Computed values

second transition state in the aqueous cleavage of the Si-O bond of Si(OSiH3)3-OSiH3 (a cluster model of SiO2) by two HF, 3 further explicit waters, etchant at 1 mol/L, its parts already together, associative path; at this point: H transfer | B3LYP-D4/C-PCM | Si–O distance to the leaving group 1.655 Å | absolute value of the imaginary frequency 464 cm-1
third transition state in the aqueous cleavage of the Si-O bond of SiF3-OZr(OH)3 (a cluster model of a silicate of Zr) by F⁻, 3 further explicit waters, etchant at 1 mol/L, associative path; at this point: Si-O forms and H transfer | B3LYP-D4/C-PCM | Si–O distance to the leaving group 1.702 Å | absolute value of the imaginary frequency 91 cm-1 | interatomic distance r(Si-O) for the developing bond 2.953 Å | angle between the forming bond and the leaving-group bond 73 degrees
third transition state in the aqueous cleavage of the Si-O bond of Si(OH)2-O in the ring Si(OH)2O(SiH2O)3 (a cluster model of SiO2) by H2PO4⁻, 3 further explicit waters, etchant at 1 mol/L, associative path; at this point: Si-O breaks | B3LYP-D4/C-PCM | Si–O distance to the leaving group 2.208 Å | absolute value of the imaginary frequency 79 cm-1
intermediate in the aqueous cleavage of the Si-O bond of Si(C(CH3)3)(OH)2-OSiH3 (a cluster model of a low-k film or a silane's monolayer) by HF2⁻, 3 further explicit waters, etchant at 1 mol/L, associative path; at this point: adduct | B3LYP-D4/C-PCM | Si–O distance to the leaving group 1.733 Å | new Si–F bond length 1.834 Å | new bond–leaving group bond angle 170 degrees
intermediate in the aqueous cleavage of the Si-O bond of Si(OH)2-O in the ring Si(OH)2O(SiH2O)3 (a cluster model of SiO2) by HO2⁻ (keeping its O-O bond), 3 further explicit waters, etchant at 1 mol/L, associative path; at this point: adduct | B3LYP-D4/C-PCM | Si–O distance to the leaving group 1.689 Å
third transition state in the aqueous cleavage of the Si-O bond of Si(OSiH3)3-OSiH3 (a cluster model of SiO2) by HF with HCl, 3 further explicit waters, etchant at 1 mol/L, its parts already together, associative path; at this point: Si-O breaks | B3LYP-D4/C-PCM | Si–O distance to the leaving group 2.191 Å | absolute value of the imaginary frequency 80 cm-1
first transition state in the aqueous cleavage of the Si-O bond of SiH2(GeH3)-OH (a cluster model of SiGe) by OH⁻, 3 further explicit waters, etchant at 1 mol/L, associative path; at this point: Si-O forms | B3LYP-D4/C-PCM | Si–O distance to the leaving group 1.659 Å | absolute value of the imaginary frequency 64 cm-1 | interatomic distance r(Si-O) for the developing bond 2.685 Å | angle between the forming bond and the leaving-group bond 82 degrees
the third intermediate in the aqueous cleavage of the Si-O bond of Si(OH)2F-OSi(OH)3 (a cluster model of SiO2) by HF, 1 further explicit water, etchant at 1 mol/L, associative path; at this point: adduct | B3LYP-D4/C-PCM | Si–O distance to the leaving group 1.963 Å
second intermediate in the aqueous cleavage of the Si-O bond of Si(CH3)2(OH)-OSi(OH)3 (a cluster model of a low-k organosilicate) by HF with H3PO4, 3 further explicit waters, etchant at 1 mol/L, its parts already together, associative path; at this point: adduct | B3LYP-D4/C-PCM | Si–O distance to the leaving group 1.882 Å | new Si–F bond length 1.814 Å | new bond–leaving group bond angle 169 degrees
the gas-phase ligand exchange SiH3OCH3 + BH3 → SiH4 + BH2OCH3 | ωB97X-D3(BJ) | R_Si–O (reacting bond in reactant 1) 1.65 Å | first-reactant Mayer bond order for the Si–O bond that undergoes reaction 1.13 | Hirshfeld atomic charge on silicon in reactant 1 0.38 e | reacting B-H bond distance in reactant 2 1.20 Å | BO_Mayer(B–H) of the reacting bond in reactant 2 0.98 | Hirshfeld atomic charge q(B) in the second reactant 0.18 e
second transition state in the aqueous cleavage of the Si-O bond of Si(OH)2F-OH by water (helped by H3PO4), 3 further explicit waters, etchant at 1 mol/L, associative path; at this point: 2 H transfers | B3LYP-D4/C-PCM | Si–O distance to the leaving group 1.697 Å | absolute value of the imaginary frequency 385 cm-1
the first transition state in the aqueous cleavage of the Si-O bond of Si(GeH3)3-OH (a cluster model of SiGe) by water, 3 further explicit waters, in pure water, associative path; at this point: Si-O forms and H transfer | B3LYP-D4/C-PCM (remark: the vibrations don't confirm a saddle) | Si–O distance to the leaving group 1.719 Å | absolute value of the imaginary frequency 14 cm-1 | interatomic distance r(Si-O) for the developing bond 1.844 Å | angle between the forming bond and the leaving-group bond 88 degrees
product complex of the gas-phase ligand exchange Ir(acac)(cod) + SiH3N(CH3)2 → Ir(N(CH3)2)(cod) + SiH3OC(CH3)(CHC(CH3)(O)), singlet; acac: acetylacetonate, cod: 1,5-cyclooctadiene | ωB97X-D3(BJ) | d(Si–O) for the bond formed by the reaction 1.83 Å | Mayer bond index of the Si-O bond that the reaction creates 1.46
first intermediate in the aqueous cleavage of the Si-O bond of Si(OSiH3)3-OSiH3 (a cluster model of SiO2) by HF with H3PO4, 3 further explicit waters, etchant at 1 mol/L, its parts already together, associative path; at this point: adduct | B3LYP-D4/C-PCM | Si–O distance to the leaving group 1.783 Å | new Si–F bond length 1.729 Å | new bond–leaving group bond angle 178 degrees
first transition state in the aqueous cleavage of the Si-O bond of Si(OSi(OH)3)(OH)2-OSi(OH)3 (a cluster model of SiO2) by water (helped by H3PO4), 3 further explicit waters, etchant at 1 mol/L, associative path; at this point: Si-O forms | B3LYP-D4/C-PCM | Si–O distance to the leaving group 1.626 Å | absolute value of the imaginary frequency 149 cm-1 | interatomic distance r(Si-O) for the developing bond 2.296 Å | angle between the forming bond and the leaving-group bond 81 degrees
fourth intermediate in the aqueous cleavage of the Si-O bond of SiF3-OGa(OH)2(H2O) (a cluster model of a silicate of Ga) by F⁻, 3 further explicit waters, etchant at 1 mol/L, associative path; at this point: adduct | B3LYP-D4/C-PCM | Si–O distance to the leaving group 1.886 Å